Calculated properties

Calculations on Si(OH)3–Ge(GeH3)3 + H2O (aqueous Si–Ge cleavage, SiGe cluster model) (pure water, 3 explicit water molecules added, via the associative pathway) with ωB97M-V/SMD//B3LYP-D4 (remark: this method missed its lab check) yield an electronic energy of the third intermediate relative to the separated reactants (with the bond broken and a new group on the center) of -22.0 kJ/mol, an electronic energy of the fourth transition state relative to the separated reactants (H transfer) of -7.4 kJ/mol and an electronic energy of the product complex relative to the separated reactants of -123.8 kJ/mol.
Calculations on Si–N bond cleavage in the silicon nitride cluster model Si(NH2)2(OH)-N(SiH3)2 by HF with H3PO4 in aqueous solution (with 3 extra water molecules treated explicitly, 1 mol L⁻¹ preassembled etchant, via an associative pathway) with ωB97M-V/SMD//B3LYP-D4 (remark: this method missed its lab check) yield an electronic energy of the third intermediate relative to the separated reactants (adduct) of -192.4 kJ/mol, an electronic energy of the fourth transition state relative to the separated reactants (Si-O breaks) of -135.1 kJ/mol, an electronic energy of the fourth intermediate relative to the separated reactants (adduct) of -155.1 kJ/mol, an electronic energy of the fifth transition state relative to the separated reactants (Si-O forms) of -137.8 kJ/mol, an electronic energy of the fifth intermediate relative to the separated reactants (adduct) of -168.3 kJ/mol and an electronic energy of the sixth transition state relative to the separated reactants (2 H transfers) of -131.7 kJ/mol.